1. CH3CCHCCH3 adsorbed on Al-terminated Ni2Al3(10-11): RPBE//rev-vdW-DF2 (remark: the same calculation in rev-vdW-DF2 missed its lab check) formation energy ΔEf with respect to gaseous CH4 and H2 5.23 eV
2. antipolar Pbca-Hf0.5Zr0.5O2 with 6.25% of the host cations replaced by gadolinium and 1.56% of the oxygen sites left vacant to compensate, epitaxially strained to the (001) plane of the polar phase at +2% biaxial strain, in its own lowest-energy orientation, single Hf15Zr15Gd2O63 SQS: HSE06 on r2SCAN+rVV10 geometries (remark: not checked against measurements; 4f levels left out) highest occupied level relative to that of the polar Pca2_1 film, aligned at the anions -0.06 eV, conduction-band offset relative to the polar Pca21 film (anion-aligned) 0.15 eV
3. Al1 N1, Al vacancy next to an Y-on-Al substitution (V(Al)–Y(Al)), charge 0, spin 3/2, about Cs symmetry, nucleus: N with 3 Al at 1.87 to 1.90 Å and 1 Y at 2.61 Å, 3.46 Å from the atom with the most spin: hybrid DFT (HSE06) p-projected spin magnetization within the atom's PAW sphere 0.133 electrons
4. hexagonal N1 Ta1 [P-62m, No. 189], Ni-on-Ta substitution (Ni(Ta)), most favorable crystallographically distinct site: DFT (r2SCAN) partial charge on nickel from Bader analysis 0.60 e, atomic magnetic moment of nickel 1.04 Bohr magnetons, relaxation volume ΔV_rel -0.7 Å³, d_min(Ni-N) 2.03 angstrom, d_min(Ni-Ta) 2.55 angstrom
5. the reaction Si3H8* → SiH3SiH2* + SiH3* on Co/Si-terminated CoSi(100) precovered with 1.9 (Cp) per nm², 1.56 nm² cell: RPBE//rev-vdW-DF2 (remark: an adsorbate has partly split; an adsorbed state may be short-lived; it may split as it lands) activation energy from the adsorbed reactant 0.33 eV
6. SiHCl3* → SiCl3* + H* on Si-terminated tetragonal WSi2(112) with 14.5 preadsorbed Si atoms/nm², periodic surface cell of 1.24 square nanometres: r2SCAN+rVV10//rev-vdW-DF2 (remark: the same calculation in rev-vdW-DF2 missed its lab check on clean surfaces' barriers; an adsorbed state may be short-lived; the search may have missed a lower arrangement of the layer) activation energy from the adsorbed reactant 0.46 eV
7. an interstitial O2 molecule in amorphous InGaZnO4 of low density (5.24 g/cm³): HSE06 (relaxed in HSE06) (remark: a learned potential made the glass; not checked against measurements; only 4 of 8 sites gave a value; it may sooner change its charge at most sites; a lower hop is often missed; one hop doesn't show how mobile it is; the sites that gave a value needn't be typical) scatter (one standard deviation) among sites beside voids of the barrier for the easiest single jump of O2 to another position in charge state 0 0.66 eV
8. CF4 on a Ge(100)-(2×1) slab whose dimers each hold one OH and one H, with all OH on the same side of the row, adsorbed without dissociation, 0.78/nm²: r2SCAN+rVV10 surface deformation energy 0.01 eV, molecular deformation energy on adsorption 0.00 eV, interaction term of the adsorption energy, with adsorbate and surface in their deformed geometries -0.28 eV, nonlocal dispersion component of E_ads -0.18 eV, ZPE change on adsorption 0.02 eV, ω_max of the adsorbate (harmonic) 1246 cm⁻¹
9. the gas-phase dissociative ionization e⁻ + CoCp(CO)(py) → Co(CO)(py)⁺ + Cp + 2 e⁻, py: pyridine: PBE0-D3(BJ)//ωB97X-D3(BJ) (remark: not checked against measurements; the double hybrid and the other functionals disagree; a ground state's spin is unsure) thermochemical reaction threshold ΔE(0 K) 8.28 eV
10. cubic S3 Se1 Zn4 [P-43m, No. 215], interstitial As atom (As(i)), ordered alloy: r2SCAN with HSE06 band edges (remark: a lower state may be missing; a further charge may be stable) lower limit of the stable charge states -1 e
11. orthorhombic C1 Mo2 [Pbcn, No. 60], Rh impurity, chemical potentials bounded by the elemental phases or spontaneous vacancy formation, competing compounds not considered: PBEsol on r2SCAN geometries (remark: not checked against measurements) Q_int (equilibrium, Mo-rich, from the most stable site) 5.10 eV, Q_int (equilibrium, C-rich, from the most stable site) 5.40 eV
12. reaction Rh(cod)(Cp)* + O* → Rh(cod)* + cyclo[CH(O)CHCHCHCH]* on Rh(211), cod: 1,5-cyclooctadiene: harmonic transition-state theory on rev-vdW-DF2 (remark: this method missed its lab check on barriers; an adsorbate's ring lies on the surface, and has nearly left its metal; only an estimate, as no saddle converged) lg(kf/s⁻¹) at 200 °C, site-normalised, unit coverages -0.6, lg(kf/s⁻¹) at 300 °C, site-normalised, unit coverages 1.7, lg(kf/s⁻¹) at 400 °C, site-normalised, unit coverages 3.3
13. Cr at the Σ3 (111)[1-10] symmetric tilt grain boundary in fcc Cu, one solute atom per 0.66 nm²: DFT (PBEsol) (remark: only its sign in r2SCAN was checked against measurements) Rice-Wang strengthening energy per solute atom (positive = strengthening, negative = embrittling), solute in its most stable site on either fracture surface 0.05 eV
14. the reaction SiH3CH3* → CH3* + SiH3* on Si-terminated PtSi(011) (axes b < a < c) precovered with 4.4 PF3 per nm², 1.58 nm² cell: harmonic transition-state theory on RPBE//rev-vdW-DF2 (remark: the layer rearranges into a lower form than its reference; an adsorbed state may be short-lived; counts from the reactant's rearranged layer; the search may have missed a lower arrangement of the layer) log10 of the reverse rate constant in s⁻¹ at 300 °C, per site at unit coverages -7.2
15. tetragonal Al1 Ga1 Sb2 [P-4m2, No. 115], Co-on-Al substitution (Co(Al)), ordered alloy: DD-RSH-CAM (remark: a further charge may be stable; this method missed its lab check) maximum stable charge state 0.00 e, lower limit of the stable charge states -1 e
16. La_i in amorphous W39Si23N38, relaxation started from the biggest holes in the network, averaged over sites: DFT (r2SCAN) (remark: this method missed its lab check; a learned potential made the glass; the glass settled further at some sites; some hops end in hardly any well; single hops understate the barrier to diffusion) lowest single-hop migration barrier 3.81 eV
17. reaction Al(C2H5)3Cl* + NiCl* → Al(C2H5)2Cl* + Ni(C2H5)Cl* on the Al-terminated NiAl(100) surface: harmonic transition-state theory on r2SCAN+rVV10//rev-vdW-DF2 (remark: the same calculation in rev-vdW-DF2 missed its lab check on barriers; the saddle is only one stage's, and another may be higher; DFT didn't follow the whole path) lg(kf/s⁻¹) at 200 °C, site-normalised, unit coverages 7.8, lg(kf/s⁻¹) at 300 °C, site-normalised, unit coverages 8.6, lg(kf/s⁻¹) at 400 °C, site-normalised, unit coverages 9.1, log10 of the reverse rate constant in s⁻¹ at 300 °C, per site at unit coverages 1.2
18. cubic Co [Fm-3m, No. 225], pair of substitutional titanium atoms on the Co sublattice, 108-atom host supercell: DFT (r2SCAN) Ti–Ti distance in the lowest-energy configuration found 3.44 angstrom
19. bare Mo(110), surface Mo atom (bonded to 10 Mo, and to Cl of the adsorbate; level with the adsorbate-free surface's top heavy atom; one of 7 alike) beside reacted NbCl5 (split into Cl2Nb (on Mo) and 3 × Cl (on Mo)), coverage 0.89 per nm²: RPBE ΔSCF on r2SCAN+rVV10 geometries (remark: its lab check passed, but had no case like this; other products may be lower) Mo 3d5/2 binding energy (referenced to the Fermi level, calibrated to one measured line) 227.73 eV, binding energy offset of the molybdenum 3d5/2 photoemission peak from the substrate's own peak -0.17 eV
20. reaction Cl2 + SiH2(GeH3)2 → SiH2Cl(GeH3) + GeH3Cl in aqueous solution, 1 mol dm⁻³ in pure water, undissociated forms, no explicit solvent: DLPNO-CCSD(T)/CBS//B3LYP-D4 plus ωB97M-V/SMD solvation (remark: checked against only a few measurements) ΔG_rxn at 25 °C -324.4 kJ mol⁻¹
21. CH3C(O)2CHC(CH)O* → CH3C(O)2CHC(C)O* + H* on Ir(100): RPBE//rev-vdW-DF2 (remark: not checked against measurements) energy change of the surface reaction, each species adsorbed on its own -0.16 eV
22. decomposition of adsorbed Ni(C2H4)Cl to adsorbed NiCl and adsorbed C2H4 on the Ni(111) surface: r2SCAN+rVV10//rev-vdW-DF2 (remark: the same calculation in rev-vdW-DF2 missed its lab check) activation energy from the adsorbed reactant 0.42 eV
23. In-Ga-Zn oxide (amorphous, 1:3:6 metal atomic ratio), O atom (bonded to 1 Ga and 3 Zn; to 1 Ga and 2 Zn without the defect; 3.98 Å from the defect) at interstitial H (charge +1; as a hydroxyl; nearest metals Zn at 2.3 Å, Zn at 2.4 Å, Zn at 2.5 Å, Zn at 2.6 Å and In at 2.8 Å): LAK on r2SCAN geometries (remark: such values missed their lab check; a learned potential made the glass; includes a lasting rearrangement of the glass; the sign means little, as η is near 1) ¹⁷O quadrupole coupling constant (C_Q) 1.68 MHz
24. cubic As1 Ga1 [F-43m, No. 216], C_Ga at the Ga core of the perfect 60° dislocation, Burgers vector 1/2⟨110⟩, line along ⟨110⟩, glide plane (111), core structure: glide set, with a 5/7 ring and a single period, one defect per 16.0 Å of line: DFT (r2SCAN) (remark: this method missed its lab check in Si) binding energy to the dislocation (positive = attractive) for a mid-gap Fermi level, charge state 0 at the core and +1 in the bulk 1.91 eV, defect–dislocation binding energy for q = 0, positive for attraction 2.28 eV, defect–dislocation binding energy for q = -1, positive for attraction 2.72 eV